DFT results

Fe13Pt3 [Pm-3m] was studied in r2SCAN, where its bulk modulus equals 194 GPa. Sc7Pt2Te2 [Imm2, #44] was studied in r²SCAN+rVV10, where its bulk modulus equals 86 GPa. LaCo2Ge2 [I4/mmm, #139] was studied in r2SCAN, where its bulk modulus equals 105 GPa. Co2SiO4 [Pnma, #62] was studied in r²SCAN+U, where its bulk modulus equals 148 GPa. Experiment gives it a bulk modulus of 148 GPa. SrMgH4 [Cmc2_1, #36] was studied in r2SCAN, where its bulk modulus equals 41 GPa. Ti3Mn2Ag [P4/mmm, #123] was studied in r2SCAN, where its bulk modulus equals 151 GPa. HgBeS2 [I-42d] was studied in r2SCAN, where its bulk modulus equals 76 GPa. YAl2N3 [Cmc21] was studied in r2SCAN, where its bulk modulus equals 176 GPa. Mn4FeCo3 [Immm, #71] was studied in r2SCAN, where its bulk modulus equals 150 GPa. CeNiBi [F-43m, #216] was studied in r2SCAN, where its bulk modulus equals 77 GPa. Within r2SCAN, Bi6SbO12 [R-3, #148] is found to have a bulk modulus of 89 GPa. Within r2SCAN, L21 Co2MnGe is found to have a bulk modulus of 212 GPa. Within r2SCAN, ErMnSi [Pnma, #62] is found to have a bulk modulus of 89 GPa. Within r²SCAN+rVV10, KTe3O6F [R-3, #148] is found to have a bulk modulus of 42 GPa. Within r2SCAN, ScNbFe4 [F-43m, #216] is found to have a bulk modulus of 136 GPa. Within r2SCAN, Zr4TiN5 [I4/m] is found to have a bulk modulus of 263 GPa. Within r2SCAN, ScMn6GaGe5 [P-6m2, #187] is found to have a bulk modulus of 131 GPa. NaYMnWO6 [P21] was studied in r²SCAN+U, where its bulk modulus equals 134 GPa. TaNiH3 [Cmcm, #63] was studied in r2SCAN, where its bulk modulus equals 210 GPa. Within r²SCAN+rVV10, NaTcO4 [P2_1/c, #14] is found to have a bulk modulus of 21 GPa. Sr2LuRuO6 [P21/c] was studied in r2SCAN, where its bulk modulus equals 156 GPa. murdochite-type Ni6MnO8 was studied in r²SCAN+U, where its bulk modulus equals 185 GPa. Within r2SCAN, InAl3As4 [P-43m, #215] is found to have a bulk modulus of 71 GPa. HfZrN [Pmn2_1, #31] was studied in r2SCAN, where its bulk modulus equals 190 GPa. Ni7As [Fm-3m] was studied in r2SCAN, where its bulk modulus equals 206 GPa. Within r2SCAN, YBi3O6 [R-3, #148] is found to have a bulk modulus of 54 GPa. Within r2SCAN, Ba2O(SO4) [C2/m, #12] is found to have a bulk modulus of 36 GPa. CuRuO4 [Pnc2, #30] was studied in r2SCAN, where its bulk modulus equals 191 GPa. V6O11 [P-1, #2] was studied in r²SCAN+U, where its bulk modulus equals 198 GPa. Within r2SCAN, Mg7Pt2Au2 [Imm2, #44] is found to have a bulk modulus of 77 GPa. BiSb3Se6 [Pmc21] was studied in r²SCAN+rVV10, where its bulk modulus equals 27 GPa. Ti6BAs2 [P-62m, #189] was studied in r2SCAN, where its bulk modulus equals 156 GPa.